DFT results

## Ge3 La3 Y2 (112̄2) surface in P6₃/mcm
r²SCAN results
WF: 3.12 eV

## Co4 Ga5 Os1 Ru2 in P4/mmm
r²SCAN results
largest atom-resolved magnetic moment: 1.10 Bohr magnetons
μ0M: 0.01 T
unsigned degree of spin polarisation at EF: 14 %

## O8 Ti3 Zn2 in P1
HSE results
computed band gap: 4.36 eV

## Al2 La1 O6 Y1 in Pmn2₁
HSE results
computed band gap: 6.25 eV

## Hf3 O8 Sn1 in C2/c
r²SCAN results
remark: without LO-TO splitting
maximum zone-center phonon frequency (no LO-TO splitting): 773 cm⁻¹

## Al1 As1 Ge2 O16 Ti4 in Pmma
r²SCAN+rVV10 results
density ρ: 4.92 g/cm³
energy above the convex hull of competing phases: 32 meV/atom
cohesive energy: 6.03 eV per atom

## Y4Te5 in I4/m, (210) surface, slab: large
r²SCAN results
adsorption energy E_ads of H at the r2SCAN level: -1.37 eV
adsorption energy E_ads of N at the r2SCAN level: -2.11 eV
E_ads(H) − E_ads(N) (r2SCAN): 0.74 eV

## Ag1 At1 Mn12 Se12 in P1
HSE results
largest atom-resolved magnetic moment: 4.40 Bohr magnetons
μ0M: 0.00 T
min(E_non-FM) − EFM: -75 meV per magnetic atom